According to PBEsol, BiSb [R3m] has a G_VRH of 23.04 GPa, an isotropic Young's modulus in the Voigt–Reuss–Hill (VRH) scheme of 58.42 GPa, a c11 of 92.59 GPa, a c12 of 26.28 GPa, a c13 of 27.29 GPa and a c33 of 48.36 GPa.
According to r2SCAN, KTlI2 [R-3m] has a G_VRH of 6.38 GPa, an isotropic Young's modulus in the Voigt–Reuss–Hill (VRH) scheme of 16.63 GPa, a c11 of 22.26 GPa, a c12 of 7.82 GPa and a c13 of 12.16 GPa.
According to SevenNet-0 (machine-learned potential), Ta3Ru3GeSi2 [P-62m] has a G_VRH of 31.82 GPa, an isotropic Young's modulus in the Voigt–Reuss–Hill (VRH) scheme of 91.20 GPa, a c11 of 274.7 GPa, a c12 of 198.4 GPa, a c13 of 213.3 GPa and a c33 of 249.1 GPa.
According to SevenNet-l3i5 (machine-learned potential), Mg2ZrTiPd4Bi4 [I-4] has a G_VRH of 18.08 GPa, an isotropic Young's modulus in the Voigt–Reuss–Hill (VRH) scheme of 50.55 GPa, a c11 of 104.5 GPa, a c12 of 71.83 GPa, a c13 of 72.25 GPa and a c33 of 101.7 GPa.
According to PET-OMat-S+D3(BJ) (machine-learned potential), MgCd2SSe2 [Cm] has a G_VRH of 14.84 GPa, an isotropic Young's modulus in the Voigt–Reuss–Hill (VRH) scheme of 40.69 GPa, a ν (Hill average) of 0.370, a polycrystalline longitudinal sound velocity of 3.964 km s⁻¹, a v_t (polycrystal) of 1.798 km s⁻¹ and a Debye temperature (elastic) of 202.5 K.
According to PBEsol, cupric molybdate-III (remark: not the ground state) has a G_VRH of 47.66 GPa, an isotropic Young's modulus in the Voigt–Reuss–Hill (VRH) scheme of 122.7 GPa, a ν (Hill average) of 0.287, a polycrystalline longitudinal sound velocity of 5.323 km s⁻¹, a v_t (polycrystal) of 2.910 km s⁻¹ and a Debye temperature (elastic) of 434.5 K.
According to MACE-MPA-0 (machine-learned potential), Sc2MnGa [P4/mmm] has a G_VRH of 43.84 GPa, an isotropic Young's modulus in the Voigt–Reuss–Hill (VRH) scheme of 104.0 GPa, a c11 of 88.48 GPa, a c12 of 30.50 GPa, a c13 of 39.06 GPa and a c33 of 105.4 GPa.
According to PBEsol, In4Ga2P3As3 [P3m1] has a G_VRH of 31.96 GPa, an isotropic Young's modulus in the Voigt–Reuss–Hill (VRH) scheme of 82.13 GPa, a c11 of 110.8 GPa, a c12 of 42.77 GPa, a c13 of 35.52 GPa and a c33 of 124.2 GPa.
At the PET-MAD-S 1.6+D3(BJ) (machine-learned potential) level, Hg4Se3S [Cm] shows a G_VRH of 10.37 GPa, an isotropic Young's modulus in the Voigt–Reuss–Hill (VRH) scheme of 26.96 GPa, a highest phonon frequency at q = 0 for the cell used in the calculation of 326.5 cm-1, an energy relative to the ordered Pm structure of 0.227 meV per atom and a ν (Hill average) of 0.299.
According to PBEsol, double perovskite Cs2CuBiCl6 has a G_VRH of 11.21 GPa, an isotropic Young's modulus in the Voigt–Reuss–Hill (VRH) scheme of 30.44 GPa, a ν (Hill average) of 0.358, a polycrystalline longitudinal sound velocity of 3.363 km s⁻¹ and a v_t (polycrystal) of 1.583 km s⁻¹.
According to PBEsol, BeSnPSb [Cc] has a G_VRH of 39.45 GPa, an isotropic Young's modulus in the Voigt–Reuss–Hill (VRH) scheme of 98.02 GPa, a ν (Hill average) of 0.242, a polycrystalline longitudinal sound velocity of 4.804 km s⁻¹, a v_t (polycrystal) of 2.801 km s⁻¹ and a Debye temperature (elastic) of 324.6 K.
At the MACE-MPA-0 (machine-learned potential) level, SrCa2YTe4 [P2/m] shows a G_VRH of 23.63 GPa, an isotropic Young's modulus in the Voigt–Reuss–Hill (VRH) scheme of 58.74 GPa, a ν (Hill average) of 0.243, a polycrystalline longitudinal sound velocity of 3.779 km s⁻¹, a v_t (polycrystal) of 2.202 km s⁻¹ and a Debye temperature (elastic) of 227.5 K.
According to MACE-MPA-0+D3(BJ) (machine-learned potential), K2BiSbO4 [C2] has a G_VRH of 19.54 GPa, an isotropic Young's modulus in the Voigt–Reuss–Hill (VRH) scheme of 48.58 GPa, a ν (Hill average) of 0.243, a polycrystalline longitudinal sound velocity of 3.302 km s⁻¹, a v_t (polycrystal) of 1.923 km s⁻¹ and a Debye temperature (elastic) of 239.8 K.
According to MACE-MPA-0 (machine-learned potential), Mg6Ni2Ag [P-3m1] has a G_VRH of 18.88 GPa, an isotropic Young's modulus in the Voigt–Reuss–Hill (VRH) scheme of 51.20 GPa, a c11 of 97.09 GPa, a c12 of 52.35 GPa, a c13 of 31.77 GPa and a c33 of 107.0 GPa.
According to r2SCAN, Sr2BiNbO6 [C2/m] (on the lattice of Ba2BiNbO6) has a G_VRH of 42.19 GPa, an isotropic Young's modulus in the Voigt–Reuss–Hill (VRH) scheme of 111.3 GPa, a ν (Hill average) of 0.319, a polycrystalline longitudinal sound velocity of 5.127 km s⁻¹ and a v_t (polycrystal) of 2.645 km s⁻¹.
At the PBEsol level, KNbN2 [Fd-3m] shows a G_VRH of 23.37 GPa, an isotropic Young's modulus in the Voigt–Reuss–Hill (VRH) scheme of 64.94 GPa, a c11 of 114.4 GPa, a c12 of 89.42 GPa and a c44 of 35.49 GPa.